Task: estimate the HISS result for N on O's site near the interface of amorphous Al2O3 on β-Ga2O3(-201) (depth 5.9 Å in β-Ga₂O₃ (from interface 1)) (remark: one site in one model; the same calculation in HSE06 missed its lab check).
Answer: charge transition level (CTL) +1/0 with the β-Ga₂O₃ VBM set to zero 1.72 eV and charge transition level (CTL) 0/-1 with the β-Ga₂O₃ VBM set to zero 2.38 eV